The initial uptake of bis(ethylcyclopentadienyl)ruthenium after the inhibitor (tert-butyl)(dimethylamino)dimethylsilane (100 Pa; a layer with a one-molecule gap in each cell wherever it stays, which leaves SiOCH with none) on clean Cu(111) vs. SiOCH modelled as methylated a-SiO₂ with 2.8 Si-CH₃/nm² and 1.4 OH/nm² (precursor gas at 10 Pa) was studied in transition-state theory on optB88-vdW//r2SCAN+rVV10 (no better than guessing on published processes) (remark: r2SCAN+rVV10 missed its lab check on sticking probabilities; first steps on ideal surfaces, not a film's selectivity; one patch of a glass that a learned potential made; the limits are for a further step that takes 1 s or no time; the slab may have a lower form; this approach missed its lab check on selectivity; uptake on Cu(111) may be too high; uptake on SiOCH may be too high), where its lower bound on log10(r_uptake on Cu(111) / r_uptake on SiOCH) at 150 °C equals 9.4, its lower bound on log10(r_uptake on Cu(111) / r_uptake on SiOCH) at 250 °C equals 9.8, its lower bound on log10(r_uptake on Cu(111) / r_uptake on SiOCH) at 350 °C equals 7.6, its upper limit of the log10 uptake-rate ratio Cu(111)/SiOCH at 150 °C equals 18.1, its upper limit of the log10 uptake-rate ratio Cu(111)/SiOCH at 250 °C equals 13.2 and its upper limit of the log10 uptake-rate ratio Cu(111)/SiOCH at 350 °C equals 10.4.